Simulation summary

Compound; Symmetry; Method; Calculated E_gap [eV]
Re₃SiAs₆; I4/mmm; HSE06; 0.55